According to LDA, the (10$\bar{1}$0) surface plane of hexagonal Y$_3$GeN$_2$ (P6$_3$/mmc) has a surface formation energy of 1.3 J m-2. According to r²SCAN, the (111) surface plane of orthorhombic strontium tellurate (Pbcn) has a surface formation energy of 0.7 J m-2. At the GGA-PBEsol level, the (021) surface plane of orthorhombic V$_2$Al$_5$Ge$_5$ (Cmcm) shows a surface formation energy of 1.1 J m-2. At the r²SCAN level, the (10$\bar{2}$) surface plane of monoclinic Rb$_3$InO$_3$ (P2$_1$/c) shows a surface formation energy of 0.4 J m-2. According to r²SCAN, the (100) surface plane of triclinic Sr$_{16}$Si$_7$O$_{29}$(NO$_3$) (P1) has a surface formation energy of 0.9 J m-2. According to r²SCAN, the (001) surface plane of orthorhombic Lu$_7$Ru$_2$S$_2$ (Imm2) has a surface formation energy of 1.0 J m-2. At the r²SCAN level, the (001) surface plane of orthorhombic Y$_6$Al$_3$O (Cmc2$_1$) shows a surface formation energy of 1.0 J m-2. At the r²SCAN level, the (11$\bar{2}$0) surface plane of rhombohedral ZnGaAsS (R3m) shows a surface formation energy of 0.6 J m-2.